We ran LAK on r2SCAN geometries on an H atom (of a hydroxyl; nearest O at 0.992 and 1.73 Å; its O has In at 2.18 Å (which has 6 O), In at 2.23 Å (6 O)) at interstitial H (charge -1; as a hydroxyl; nearest metals Zn at 2.6 Å, In at 2.6 Å, In at 2.7 Å, Ga at 3.0 Å and In at 3.4 Å) in amorphous InGaZnO4 (cooled at 270 K/ps) (remark: such values missed their lab check, which had only other elements; a learned potential made the glass; metals trap two of the electrons, and in HSE06 such forms are almost never as stable as charge +1) and found that its ²H C_Q is 0.210 MHz and its asymmetry parameter of the nuclear quadrupole interaction is 0.12.